Simulation summary

orthorhombic NiGe [Pnma], -2.4% biaxial strain in the (001) plane by MACE-MPA-0 (machine-learned potential) → total energy per atom referenced to zero strain 9.224 meV/atom, direction-averaged in-plane stress σip (positive for tension) -4.551 GPa
Zr2GeSiS2 [P-4m2], +1.6% biaxial strain in the (001) plane, other dimensions held by PET-OMat-S (machine-learned potential) → total energy per atom referenced to zero strain 8.110 meV/atom, direction-averaged in-plane stress σip (positive for tension) 4.540 GPa